DFT results

| Formula | Case | Method | Result |
|---|---|---|---|
| the first intermediate in the aqueous cleavage of the Si-Si bond of SiH(OH)2-SiH3 (a cluster model of silicon) by water (helped by NH3) | 3 further explicit waters, etchant at 1 mol/L, associative path; at this point: adduct | B3LYP-D4/C-PCM | Si-Si distance (bond to the leaving group) 2.360 Å |
| second intermediate in the aqueous cleavage of the Si-Si bond of Si(OH)3-Si(SiH3)(GeH3)2 (a cluster model of SiGe) by OH⁻ | 3 further explicit waters, etchant at 1 mol/L, associative path; at this point: with the bond broken and a new group on the center | B3LYP-D4/C-PCM | Si-Si distance (bond to the leaving group) 4.047 Å |
| second intermediate in the aqueous cleavage of the Si-Si bond of Si(OH)3-Si(SiH3)(GeH3)2 (a cluster model of SiGe) by F⁻ | 3 further explicit waters, etchant at 1 mol/L, associative path; at this point: with the bond broken and a new group on the center | B3LYP-D4/C-PCM | Si-Si distance (bond to the leaving group) 4.054 Å; Si-F distance (new bond) 1.614 Å; angle between the new bond and the bond to the leaving group 153 degrees |
| second transition state in the aqueous oxidation of the Si-Si bond of SiH(SiH3)F-SiH3 (a cluster model of silicon) by H2O2 with F⁻ | 3 further explicit waters, etchant at 1 mol/L, its parts already together, multistep oxidation; at this point: Si-O forms, Si-Si breaks, O-O breaks and 3 H transfers | B3LYP-D4/C-PCM | Si-Si distance (bond to the leaving group) 2.471 Å; magnitude of the imaginary frequency 396 cm-1 |
| first transition state in the aqueous cleavage of the Si-Si bond of SiF2-Si on an edge of a ten-atom cage cut from silicon and capped with H, as on a (100) face (a cluster model of silicon) by HF2⁻ with NH4⁺ | 3 further explicit waters, etchant at 1 mol/L, its parts already together, associative path; at this point: Si-F forms | B3LYP-D4/C-PCM | Si-Si distance (bond to the leaving group) 2.343 Å; magnitude of the imaginary frequency 106 cm-1; Si-F distance (forming bond) 2.364 Å; angle between the forming bond and the bond to the leaving group 84 degrees |
| the intermediate in the aqueous oxidation of the Si-Si bond of SiH2(OH)-SiH3 (a cluster model of silicon) by H2SO5 | 3 further explicit waters, etchant at 1 mol/L, its parts already together, multistep oxidation; at this point: adduct | B3LYP-D4/C-PCM | Si-Si distance (bond to the leaving group) 2.349 Å |
| the third transition state in the aqueous cleavage of the Si-Si bond of SiF-Si at a corner of a ten-atom cage cut from silicon and capped with H, as on a (111) face (a cluster model of silicon) by acid hydrolysis with H3O⁺ | 3 further explicit waters, etchant at 1 mol/L, associative path; at this point: 2 H transfers | B3LYP-D4/C-PCM | Si-Si distance (bond to the leaving group) 4.110 Å; magnitude of the imaginary frequency 275 cm-1 |
| first intermediate in the aqueous cleavage of the Si-Si bond of SiHF-Si on an edge of a ten-atom cage cut from silicon and capped with H, as on a (100) face (a cluster model of silicon) by F⁻ with NH4⁺ | 3 further explicit waters, etchant at 1 mol/L, its parts already together, associative path; at this point: adduct | B3LYP-D4/C-PCM | Si-Si distance (bond to the leaving group) 2.359 Å |